With r2SCAN on HSE06 geometries, we obtain for a missing carbon atom complexed with silicon-site magnesium (v$_{\mathrm{C}}$–Mg$_{\mathrm{Si}}$) in 4H-silicon carbide (4H polytype, charge -1, spin 1/2, on the hexagonal site of C and the quasi-cubic site of Si, about Cs symmetry, nucleus: C with 4 Si at 1.88 to 1.91 Å, 1.88 Å from the atom with the most spin) (remark: in a test radical the isotropic part was over 25% off the all-electron value) an A$_{iso}$(¹³C) of 24.0 MHz and a ¹³C anisotropic hyperfine parameter b (A∥ = a + 2b) of 4.93 MHz.